Simulation summary

Calculations on a (001)-oriented SnLa2CaN surface in P4/mmm with r²SCAN+rVV10 yield a surface formation energy of 0.99 J m-2.
Calculations on a (210)-oriented Hf2N surface in P42/mnm with r²SCAN yield a surface formation energy of 2.18 J m-2.
With r²SCAN+rVV10, we obtain for a (041)-oriented TcIn7Ag8Te8Se8 surface in C2 a surface formation energy of 0.45 J m-2.
Calculations on a (01-12)-oriented OsV3Ta2 surface in R-3m with r²SCAN yield a surface formation energy of 3.30 J m-2.
With r²SCAN, we obtain for the (010) surface of InNb3O9 in P21/m a surface formation energy of 1.06 J m-2.
With r²SCAN, we obtain for a (001)-oriented GaCuPd3 surface in Cmcm a surface formation energy of 1.54 J m-2.
With r²SCAN+rVV10, we obtain for a (100)-oriented Ga9Pd2Mg3 surface in Immm a surface formation energy of 1.08 J m-2.
Calculations on a (110)-oriented Zn4Rh3Ni surface in P4/mmm (spin-restricted) with r²SCAN yield a surface formation energy of 1.86 J m-2.